Calculated properties

HSE06 predicts that a pair made of Al at the Y position and Si at the Y position (AlY–SiY) in cubic yttrium oxide (Ia3̄) (charge 0, spin 1/2, on the Y site with 6 O at a mean 2.28 Å and the Y site with 6 O at a mean 2.28 Å, about C1 symmetry, nucleus: Y with 6 O at 2.20 to 2.72 Å, with the most spin) (remark: this charge is never the stable one) has a Voronoi spin population of the atom of 0.243 electrons, a site-projected net spin of s character (PAW sphere) of 0.019 electrons, an atomic p spin population ρp (PAW sphere) of 0.038 electrons, an integrated d spin density inside the atomic PAW sphere of 0.101 electrons and a f-projected spin magnetization within the atom's PAW sphere of 0.002 electrons.

PBEsol on HSE06 geometries predicts that La on Hf's site next to Lu on Hf's site in monoclinic HfO2 (P21/c) (charge -1, spin 1/2, about C1 symmetry, nucleus: Hf with 7 O at 2.03 to 2.30 Å, 3.97 Å from the atom with the most spin) (remark: this charge is never the stable one) has a Voronoi spin population of the atom of 0.007 electrons.

r2SCAN on HSE06 geometries predicts that a pair made of C at the O position and Nb at the Zr position (CO–NbZr) in baddeleyite (zirconia) (charge 0, spin 1/2, on the O site with 4 Zr at a mean 2.21 Å, about C1 symmetry, nucleus: Zr with 6 O at 2.04 to 2.32 Å and 1 C at 2.27 Å, 2.27 Å from the atom with the most spin) (remark: this charge is never the stable one) has a Voronoi spin population of the atom of 0.024 electrons.

DD-PBE0 on HSE06 geometries gives Rh at the Hf position (RhHf) in HfZrO₄ (HZO) (Pc) (polar orthorhombic phase, Hf and Zr in alternate (001) planes, charge -2, spin 1/2, about C1 symmetry, nucleus: Hf with 7 O at 2.07 to 2.24 Å, 3.55 Å from the atom with the most spin) a Voronoi spin population of the atom of 0.000 electrons.

r2SCAN on HSE06 geometries gives a pair made of a substitutional Al dopant and a substitutional Be dopant (AlC–BeC) in cubic diamond (carbon) (charge +1, spin 1, about C3v symmetry, nucleus: C with 3 C at 1.50 to 1.52 Å and 1 Al at 1.96 Å, with the most spin, mean of 3 alike) a Voronoi spin population of the atom of 0.279 electrons.

HSE06 gives In on the P site (InP) in InP (indium phosphide) (charge +1, spin 3/2, about Td symmetry, nucleus: In with 4 P at 2.55 to 2.57 Å, 6.49 Å from the atom with the most spin, mean of 12 alike) a Voronoi spin population of the atom of 0.013 electrons, a site-projected net spin of s character (PAW sphere) of 0.003 electrons, an atomic p spin population ρp (PAW sphere) of 0.010 electrons and an integrated d spin density inside the atomic PAW sphere of 0.004 electrons.

r2SCAN on HSE06 geometries predicts that Au on Si's site in 3C-SiC (F-43m) (3C polytype, charge -2, spin 1/2, about Cs symmetry, nucleus: C with 4 Si at 1.87 to 1.91 Å, 2.92 Å from the atom with the most spin, mean of 2 alike) has a Voronoi spin population of the atom of 0.030 electrons.

HSE06 predicts that a pair made of As on the Ga site and interstitial H (As(Ga)–Hᵢ) in GaAs (gallium arsenide) (charge 0, spin 1/2, about C3v symmetry, nucleus: Ga with 4 As at 2.44 to 2.45 Å, 2.45 Å from the atom with the most spin, mean of 6 alike) (remark: this charge is never the stable one) has a Voronoi spin population of the atom of 0.006 electrons, a site-projected net spin of s character (PAW sphere) of -0.001 electrons, an atomic p spin population ρp (PAW sphere) of -0.002 electrons and an integrated d spin density inside the atomic PAW sphere of 0.004 electrons.

PBEsol on HSE06 geometries gives a pair made of Si at the Ga position and Te at the P position (SiGa–TeP) in GaP (gallium phosphide) (charge +1, spin 1/2, about C3v symmetry, nucleus: P with 4 Ga at 2.36 Å, 5.52 Å from the atom with the most spin, mean of 3 alike) (remark: this charge is never the stable one) a Voronoi spin population of the atom of 0.011 electrons.

r2SCAN on HSE06 geometries predicts that C on N's site next to a vacancy of B in BN (F-43m) (charge 0, spin 1, about C3v symmetry, nucleus: C with 3 B at 1.56 Å, part of the defect, 2.78 Å from the atom with the most spin) has a Voronoi spin population of the atom of -0.080 electrons.

r2SCAN on HSE06 geometries gives Sn on La's site in hexagonal La2O3 (P-3m1) (charge 0, spin 1/2, about C3v symmetry, nucleus: Sn with 4 O at 2.09 to 2.10 Å, part of the defect and with the most spin) (remark: this charge is never the stable one) a Voronoi spin population of the atom of 0.432 electrons.

DD-PBE0 on HSE06 geometries gives a pair made of Hf at the Si position and interstitial Cu (Hf(Si)–Cuᵢ) in α-quartz silica (P3₂21) (charge +2, spin 1/2, about C1 symmetry, nucleus: Hf with 4 O at 1.88 to 2.02 Å, part of the defect, 2.97 Å from the atom with the most spin) a Voronoi spin population of the atom of -0.003 electrons.